First-principles data

Cu2TlInSe4 (I-4), Pt substituting for Cu (site 2 of 2), 1 in 8 by PBE -> substitutional energy 1.0 eV
rhombohedral BTO, point defect La_{Ba}, under -1.6% of biaxial strain in the (0001) plane, 1 in 7 by PBE (remark: doubtful) -> substitutional energy -1.2 eV
orthorhombic manganese silicon nitride (Pna21), point defect Sb_{Si}, 1 in 8 by r2SCAN -> substitutional energy 6.3 eV
InGa3Se3S (P3m1), Cd substituting for In, under +2% of biaxial strain in the (0001) plane (on the ordered crystal's own axes), 1 in 4 by PBE+D3 (remark: doubtful: it includes the strain energy of another functional's geometry) -> substitutional energy 0.8 eV
hexagonal LuNbSe4 (lutetium niobium selenide) (P-6m2), point defect Mo_{Nb}, under -1% of biaxial strain in the (0001) plane, 1 in 4 by r2SCAN+D3(BJ)-ATM (remark: doubtful: it includes the strain energy of another functional's geometry) -> substitutional energy 0.9 eV
tetragonal Sr2TiNbO6 (strontium titanium niobium oxide) (I4/m), point defect La_{Sr}, 1 in 6 by PBEsol -> substitutional energy -0.2 eV
hexagonal NaMo3Se3 (sodium molybdenum selenide) (P63/m), point defect Li_{Na}, 1 in 4 by r2SCAN -> substitutional energy 0.4 eV
Ge2STe (Cm), C substituting for Ge (site 4 of 4), 1 in 16 by RPBE (remark: doubtful: it includes the strain energy of another functional's geometry) -> substitutional energy 3.6 eV
trigonal WMoN2 (tungsten molybdenum nitride) (P-3m1), substitutional vanadium on the W site, 1 in 9 by PET-OMat-S (machine-learned potential) -> substitutional energy -1.8 eV
vacancy-ordered double perovskite cesium hexachloroplumbate(IV), point defect Sb_{Pb}, 1 in 4 by PET-OMat-S+D3(BJ) (machine-learned potential) -> substitutional energy -0.7 eV
cubic CrCo2Si (chromium cobalt silicide) (Fm-3m), point defect Mn_{Cr}, 1 in 8 by MACE-MPA-0 (machine-learned potential) -> substitutional energy -0.6 eV
trigonal W4S7Se (P3m1), point defect I_{S} (site 1 of 7), 1 in 28 by PBE+D3(BJ) -> substitutional energy 2.4 eV
wollastonite-1A (calcium metasilicate), point defect B_{Si} (site 2 of 3), 1 in 6 by r2SCAN+rVV10 (remark: doubtful: it includes the strain energy of another functional's geometry) -> substitutional energy 4.0 eV
orthorhombic Mg3SSeTe (Imm2), point defect As_{S}, 1 in 5 by PBEsol -> substitutional energy 3.0 eV
cubic Al3GaN4 (aluminum gallium nitride) (Pm-3m), point defect C_{N} (next to 6 Al), 1 in 16 by SevenNet-l3i5+D3(BJ) (machine-learned potential) -> substitutional energy 3.7 eV
tetragonal MgRh2O4 (magnesium rhodium oxide) (I41/amd), point defect Cr_{Rh}, 1 in 8 by PBEsol -> substitutional energy -3.3 eV
Sc2InN3 (P-3m1), Sn substituting for In, 1 in 8 by r2SCAN -> substitutional energy 0.8 eV
monoclinic antimony(III) phosphate (P21/m), point defect Si_{P}, 1 in 4 by MACE-MPA-0+D3(BJ) (machine-learned potential) -> substitutional energy 0.0 eV
hexagonal Mo3InSe3 (molybdenum indium selenide) (P63/m), point defect Bi_{In}, 1 in 4 by RPBE (remark: doubtful: it includes the strain energy of another functional's geometry) -> substitutional energy 2.2 eV
tetragonal BeZnSe2 (beryllium zinc selenide) (I-42d), point defect Au_{Zn}, 1 in 8 by PBE -> substitutional energy 2.2 eV
hexagonal Rh-Al compound Rh3Al (P63/mmc), point defect Cd_{Al}, 1 in 6 by PET-OMAD-S (machine-learned potential) -> substitutional energy 2.5 eV
hexagonal dihafnium sulfide (P63/mmc), point defect Cl_{S}, 1 in 8 by PBE -> substitutional energy 1.8 eV
Cd3Hg3Se2Te4 (P1), Au substituting for Hg (site 1 of 3), 1 in 6 by MACE-MPA-0 (machine-learned potential) -> substitutional energy 0.2 eV
GaAlNP (Pmm2), Sn substituting for Ga, 1 in 8 by PBEsol (remark: doubtful: it includes the strain energy of another functional's geometry) -> substitutional energy 1.0 eV